[HSE06 on r²SCAN geometries] InGaZnO4 quenched into the amorphous state at 270 K ps⁻¹, Zn atom (neighbours O at 1.95, 1.96 and 2.07 Å; nearest metal Ga at 2.96 Å; 2.04 Å from the defect) with the most spin in its sphere at an O vacancy (charge +1; the missing O was bonded to 1 In and 2 Zn; nearest metals Zn at 1.9 Å, Zn at 2.0 Å, In at 2.7 Å, Ga at 3.6 Å and Zn at 3.6 Å) (remark: a learned potential made the glass; this form is never the stable one in HSE06): net s spin on the atom (in its PAW sphere) = 0.067 electrons, net p spin on the atom (in its PAW sphere) = 0.046 electrons, net d spin on the atom (in its PAW sphere) = 0.003 electrons